Q: What does PBEsol give for Si: the Si(001) surface with 1 Cl, 2 F and 1 H added, structure d5163c?
A: The energy from the start is -0.15 eV.

Task: estimate the PBEsol result for configuration 845205 of the (+1 N, +1 Si, −1 O) defect with charge +2 in m-HfO2.
Answer: energy from the start -1.44 eV